Computed values

BEEF-vdW run on (100)-oriented Zn₂SnGeAs₄ surface (space group I4̄, #82), 5.7 Å film (remark: doubtful: it includes the strain energy of another functional's geometry) finished: surface energy = 0.68 J m⁻²
PBEsol run on EuPd3 (space group Pm-3m), (111) surface, 9.5 Å film finished: surface energy = 1.26 J m⁻²
LDA run on (112̄0)-oriented KPbBi surface (space group P6₃mc, #186), 9.3 Å film (remark: doubtful: it includes the strain energy of another functional's geometry) finished: surface energy = 0.36 J m⁻²
HSE06 run on (010)-oriented HgZn₃STe₃ surface (space group Amm2, #38), 8.5 Å film finished: surface energy = 0.29 J m⁻²
WC run on (0001)-oriented CoNi₂ surface (space group P3̄m1, #164), 6.0 Å film finished: surface energy = 2.44 J m⁻²
PBEsol run on (110)-oriented VNiGe surface (space group Pnma, #62), 4.6 Å film finished: surface energy = 1.92 J m⁻²
r²SCAN run on YbPdBi (space group F-43m), (110) surface, 4.7 Å film finished: surface energy = 0.89 J m⁻²
vdW-DF2 run on K2CdGeO4 (space group I-4), (100) surface, 5.9 Å film (remark: doubtful: it includes the strain energy of another functional's geometry) finished: surface energy = 0.46 J m⁻²
vdW-DF3-opt1 run on (100)-oriented Mg₄Zr₅ surface (space group I4/mmm, #139), 9.4 Å film (remark: doubtful: it includes the strain energy of another functional's geometry) finished: surface energy = 1.61 J m⁻²
HSE06 run on (112̄0)-oriented VNbCSn surface (space group P6̄m2, #187), 7.9 Å film (remark: doubtful: it includes the strain energy of another functional's geometry) finished: surface energy = 2.05 J m⁻²
PBEsol run on (100)-oriented MgPd₅Zn₂ surface (space group I4/mmm, #139), 6.1 Å film finished: surface energy = 1.64 J m⁻²
LDA run on (001)-oriented NiBiSe surface (space group P2₁3, #198), 6.1 Å film (remark: doubtful: it includes the strain energy of another functional's geometry) finished: surface energy = 0.70 J m⁻²
optB88-vdW run on (100)-oriented TaNi₄Ga surface (space group C2/m, #12), 6.4 Å film (remark: doubtful: it includes the strain energy of another functional's geometry) finished: surface energy = 2.08 J m⁻²
PBEsol run on (100)-oriented Ti₂Ag surface (space group I4/mmm, #139), 7.3 Å film finished: surface energy = 2.10 J m⁻²
HSE06 run on (010)-oriented Zr₅TiZn₆ surface (space group Cmmm, #65), 13.8 Å film (remark: doubtful: it includes the strain energy of another functional's geometry) finished: surface energy = 1.88 J m⁻²
r2SCAN+SOC run on (101̄0)-oriented PdAuIn₂ surface (space group P3̄m1, #164), 10.9 Å film (remark: doubtful: it includes the strain energy of another functional's geometry) finished: surface energy = 0.79 J m⁻²
PET-MAD-S 1.6 (machine-learned potential) run on Pd5Zn (space group P-62m), (10-10) surface, 12.3 Å film finished: surface energy = 1.78 J m⁻²
HSE06 run on (110)-oriented Rh₄Pt surface (space group I4/m, #87), 8.5 Å film (remark: doubtful: it includes the strain energy of another functional's geometry) finished: surface energy = 2.72 J m⁻²
r²SCAN run on (001)-oriented CsAlSe₂ surface (space group C2/c, #15), 11.1 Å film finished: surface energy = 0.46 J m⁻²
rev-vdW-DF2 run on TeSe5 (space group C2), (100) surface, 10.5 Å film (remark: doubtful: it includes the strain energy of another functional's geometry) finished: surface energy = 0.48 J m⁻²
HSE06 run on (101)-oriented Ti₆CSb₂ surface (space group Fm3̄m, #225), 4.8 Å film (remark: doubtful: it includes the strain energy of another functional's geometry) finished: surface energy = 1.45 J m⁻²
r²SCAN run on (100)-oriented LaAg₂Al₂ surface (space group P4/nmm, #129), 8.8 Å film finished: surface energy = 1.16 J m⁻²
HISS run on (112̄0)-oriented Ta₃TiC₄ surface (space group R3̄m, #166), 6.2 Å film (remark: doubtful: it includes the strain energy of another functional's geometry) finished: surface energy = 3.98 J m⁻²
MS-PBEl run on (100)-oriented WRhPt surface (space group I4mm, #107), 5.5 Å film (remark: doubtful: it includes the strain energy of another functional's geometry) finished: surface energy = 2.84 J m⁻²